Sc$_{3}$BiTe$_{2}$ (scandium bismuth telluride) (No. 71) was studied in PET-OMat-S (machine-learned potential), where its incompressibility equals 60 GPa.